r2SCAN run on Ti3Ru2Pt (space group P4/mmm), (101) surface, 11.7 Å film finished: E_surf = 2.49 J/m2
r2SCAN+SOC run on MgLaCu2 (space group P63/mmc), (10-10) surface, 11.9 Å film (remark: doubtful: it includes the strain energy of another functional's geometry) finished: E_surf = 1.32 J/m2